First-principles data

formula  symmetry  method  result
Ca6GaZn  I4/mmm, tetragonal  r²SCAN  field gradient Vzz (Zn) -1.60 ×10²¹ V/m²; field gradient's asymmetry (Zn) 0.00; quadrupole coupling size (Zn) 4.72 MHz; highest NQR line (Zn) 1.42 MHz; field gradient Vzz (Ga) 1.20 ×10²¹ V/m²; field gradient's asymmetry (Ga) 0.00
Rb2AuIBr6  P21/c  r²SCAN+rVV10  volume 35 Å³ per atom